Calculated properties

[LAK] HgRuP2 [R3m], at 3 GPa: density of states within about 0.2 eV of the Fermi level = 0.744 states/eV per atom, mean Fermi velocity = 3.910 10⁵ m/s
[RPBE] NiAl (nickel monoaluminide) [Pmmn]: density of states within about 0.2 eV of the Fermi level = 0.636 states/eV per atom, mean Fermi velocity = 4.418 10⁵ m/s
[GGA-PBEsol] HfSi₄TiW₂ [Pmm2]: density of states within about 0.2 eV of the Fermi level = 0.459 states/eV per atom
[LDA (VWN)] Al₃Pt [R-3m], cell parameters taken from NiAl₃: density of states within about 0.2 eV of the Fermi level = 0.309 states/eV per atom, mean Fermi velocity = 7.606 10⁵ m/s